At the GGA-PBEsol level, tetragonal NiCoFe₂ [P4/mmm] shows a DOS at E_F of 1.261 states/eV per atom, a mean magnitude of the group velocity on the Fermi surface of 2.262 10⁵ m/s, a spin polarization P close to the Fermi level of -77.75 % and a largest single-site spin moment (m_max) of 2.721 Bohr magnetons.

According to r2SCAN meta-GGA, tetragonal Sr₃RbAsSe₂ [P4/mmm] ((001) biaxial strain, ε = -3%) has an average volume per atom of 35 Å^3/atom.

At the r2SCAN meta-GGA level, Cd2Zn2S3Se [R3m] (+3% uniaxial strain along [0001]) shows an average volume per atom of 23 Å^3/atom.

According to GGA-PBE, tetragonal ordered CdSe₀.₄Te₀.₆ [I4̄m2] (under an applied pressure of 2 GPa) has a ΔV/V_0 of -4.498 %.